First-principles data

r2SCAN run on monoclinic In3HgCd2Sb3S3 in Cm, No. 8 finished: density = 5.555 g/cm^3, ⟨d_NN⟩ = 2.615 angstrom, lattice parameter a = 7.713 angstrom, b-axis length = 13.38 angstrom, unit-cell edge length c = 7.579 angstrom, β (conventional cell) = 109.8 °
HSE03 run on rhombohedral Sn2Ge5C in R3m, No. 160 finished: calculated band gap = 0.0 eV
PET-OMAD-S (machine-learned potential) run on rhombohedral In4NAs2Sb in R3m, No. 160 finished: lowest optical-branch frequency at the BZ center (negative for an imaginary mode) = 29.64 cm^-1
PBEsol+D3 run on tetragonal CaLi4N2 in I4_1/amd, No. 141 finished: ΔH_f = -0.8 eV atom⁻¹
HSE06 run on tetragonal ZnAu2GeSe4 in I-42m, No. 121 finished: ΔH_f = -0.3 eV atom⁻¹
r²SCAN+D3(BJ)-ATM+SOC run on Mg3Cu4Al in P4/mmm, on the lattice of Mg3Rh4Al finished: calculated band gap = 0.0 eV
LDA run on trigonal HgCd5Te6 in P3m1, No. 156 finished: average electron effective mass = 0.03 mₑ
HSE12s run on rhombohedral PtSe2 in R-3m, No. 166 finished: calculated direct band gap = 1.212 eV